First-principles data

Task: estimate the r2SCAN result for Sc2NbAlC2 [P63/mmc].
Answer: theoretical band gap 0.0 eV

Q: What does r2SCAN give for CaYAlHfO₆ [P1̄]?
A: The volume is 11 Å³/atom.

Q: What does r2SCAN give for an interstitial hydrogen atom (Hᵢ) in Mo₂TcGe₃Si₃ [P2₁2₁2₁]?
A: The binding energy of one added H atom is -1.39 eV, the volume that one added H atom takes up is 3.7 Å³ and the change of the cell's net moment with one H atom added is 0.00 μB.

Q: What does HSE06 give for burnt lime [P4/mmm]?
A: The theoretical band gap is 4.1 eV.
Experimentally, CaO (NaCl type, Fm-3m) has a band gap of 7.0 eV (approximate value).

Q: What does r2SCAN give for Mg3V3O8 [R-3m]?
A: The largest atomic moment is 1.24 μB, the magnetisation is 0.00 T and the lead of parallel spins over the best other order is -14 meV per magnetic atom.

Q: What does HSE06 give for strontium hexafluorogermanate [R3̄]?
A: The theoretical band gap is 8.5 eV.

Task: estimate the r2SCAN result for MnTi₃O₆ [R3].
Answer: bulk modulus 204 GPa

Task: estimate the r2SCAN+rVV10 result for SrSi(BO3)2 [R-3].
Answer: volume 10 Å³/atom

Task: estimate the r2SCAN result for Ba₄P₂S [I4̄2d].
Answer: formation energy -1.6 eV/atom

Task: estimate the r2SCAN result for Ti₄Au₂SiN₂ [P6₃/mmc].
Answer: density 8.84 g/cm³, energy above competing phases 64 meV/atom, cohesive energy 5.56 eV/atom and states at Fermi level 0.52 per eV per atom

Q: What does r2SCAN give for the (01-13) surface of GeSi [P-3m1] (remark: may be polar)?
A: The surface energy is 1.4 J/m2.

Task: estimate the r2SCANh result for Ca₂SnSb(SO₄)₆ [R3] (spin-paired calculation).
Answer: volume 15 Å³/atom

Task: estimate the HSE06 result for Hf₃SiS₈ [C2/m].
Answer: theoretical band gap 2.0 eV

Q: What does r2SCAN give for Ti₅Re₂₁Si₃ [R3m] (element: Si)?
A: The surface energy of the lowest termination of the easiest face is 2.33 J/m² and the share of Si in the easiest face as seen from above is 43 %.

Task: estimate the HSE06 result for bixbyite In2O3 [Ia-3].
Answer: theoretical band gap 2.6 eV
When it is measured, the band gap is 2.89 eV.

Q: What does HSE06 give for AgZnInSe₃ [Cm]?
A: The theoretical least direct gap is 0.95 eV and the theoretical band gap with spin-orbit coupling is 0.93 eV.

Task: estimate the r2SCAN result for a (210)-oriented BiAuTe surface [P2₁3].
Answer: surface energy 0.4 J/m2

Q: What does r2SCAN give for a (010)-oriented Cr₂Mn₇Si₂B₉ surface [Cmcm]?
A: The surface energy is 1.8 J/m2.

Task: estimate the r2SCAN result for the (010) surface of Al39HfN40 [Cm].
Answer: ionization energy 3.4 eV

Q: What does LDA give for a (112̄2)-oriented La₅Sn₃Se surface [P6₃/mcm]?
A: The surface energy is 0.9 J/m2.

Q: What does HSE06 give for NaReO₃ [P2₁/m]?
A: The volume is 11 Å³/atom.

Q: What does r2SCAN give for Be8Ge8P15N [P1]?
A: The bulk modulus is 94 GPa.

Task: estimate the r2SCAN+rVV10 result for VW₆MnZn₈Al₁₆ [P2/m] (remark: the magnetic order is undecided).
Answer: largest atomic moment 3.08 μB, magnetisation 0.06 T, size of the spin polarisation at Fermi level 28 % and lead of parallel spins over the best other order 2 meV per magnetic atom

Q: What does r2SCAN give for ZnIn₂TiO₆ [R3]?
A: The bulk modulus is 184 GPa.